Computed values

[DFT (r2SCAN)] F-43m ZnSe containing 3.4×10²⁰ cm⁻³ of Br_Se defects (1.56% of Se sites), periodically repeated neutral dopants, lattice constants fixed at the undoped r2SCAN values, no SOC (remark: the same calculation in HSE06 missed its lab check): band-filling shift of the absorption edge for as many electrons in the rigid bands of the dopant-free host = 0.953 eV, optical effective mass of the undoped host in the rigid-band approximation at the same electron concentration = 0.300 m_0, unscreened Drude plasma frequency of the pure host with equivalent rigid-band electron doping = 1.26 eV
[LC-ωPBE-D3(BJ)/SMD//B3LYP-D4] Si–Si backbond cleavage by aqueous HF₂⁻ at SiH-Si in the H-terminated Si9 dimer cluster model of Si(100), associative pathway, 3 additional explicit waters, etchant concentration 1 mol/L (remark: this method missed its lab check; the change with temperature is unreliable): log₁₀(k_TST/s⁻¹) per bond (80 °C, [etchant] = 1 M) = -6.9
[r²SCAN ΔSCF on r²SCAN+rVV10 geometries] SiO₂(101) (α-cristobalite, single SiOH: 4.9 nm⁻²), C atom (in a molecule with no bond to the surface; bonded to 3 H and Si; one of 3 alike) of intact adsorbed SiMe3(OEt), adsorbed at a surface density of 0.61 × 10¹⁴ per cm² (remark: not checked against measurements): core-level C 1s binding-energy shift (relative to C bonded to 3 H and Si in gaseous SiMe3(OEt)) = -0.08 eV
[collision-limit rate theory on PW6B95-D3(BJ)//ωB97X-D3(BJ)] bimolecular gas-phase exchange Ta(CH₃)₂F₃ + Al(CH₃)₃ → Ta(CH₃)₃F₂ + Al(CH₃)₂F (remark: not checked against measurements; no saddle was found, and the real rate may be far lower): upper bound on log10 k_HPL at 100 °C (k in cm³/molecule/s) = -9.5, upper bound on log10 k_HPL at 200 °C (k in cm³/molecule/s) = -9.5, upper bound on log10 k_HPL at 300 °C (k in cm³/molecule/s) = -9.4, upper bound on log10 k_HPL at 400 °C (k in cm³/molecule/s) = -9.4
[rev-vdW-DF2 on r²SCAN+rVV10 geometries] HfAl₂O₅ (amorphous), one triplet O2 molecule (remark: not checked against measurements; a learned potential made the glass; the search can miss sites where the gas takes an electron or reacts; for the intact gas, which may also react with the glass; in some cells the gas is partly an ion, which semilocal DFT favours, or the barrier is only a lower bound for its path, or a lower path may be missing, or some of the gas's spin passes to the glass, or one of the path's saddles is unconfirmed, so the barrier may be too low, or what the saddle joins is unconfirmed, or the top is approximate, as no saddle converged, or another electronic state may be lower): median activation energy of permeability for 5 model cells (peak of the lowest-barrier path across the glass, gas-phase reference) = 3.54 eV, median of ETS − E_min for diffusion over 5 cells (TS: highest point of the easiest path through the glass, min: lowest-energy site) = 2.84 eV
[r²SCAN+rVV10] anatase TiO₂ supercell of 16 formula units with 1 In substituting for Ti and 1 Cl for O, Pm-symmetry configuration, lowest in energy of those found, stress σ = 0 (remark: not checked against measurements): calculated E_gap = 2.55 eV
[PBE0-D3(BJ)/SMD//B3LYP-D4] the aqueous cleavage of the Si-C bond of SiF3-CH2OH (a cluster model of a low-k film, as made or after a plasma) by acid hydrolysis with H3O⁺, 3 further explicit waters, etchant at 1 mol/L, associative path (remark: this method missed its lab check; probably too high, as the hydronium must stay beside the bond): Gibbs free energy barrier at 25 °C (largest rise from the reactants or any preceding minimum) = 161.4 kJ/mol, log₁₀(k_TST/s⁻¹) per bond (25 °C, [etchant] = 1 M) = -15.5
[DD-PBE0 on HSE06 geometries] HfZrO4 [Pc], Sr on Hf's site next to Ta on Hf's site, polar orthorhombic phase, Hf and Zr in alternate (001) planes, charge 0, spin 1/2, about C1 symmetry, nucleus: Hf with 7 O at 2.03 to 2.26 Å, 2.08 Å from the atom with the most spin (remark: this charge is never the stable one): net unpaired spin inside the atomic Voronoi polyhedron = -0.013 electrons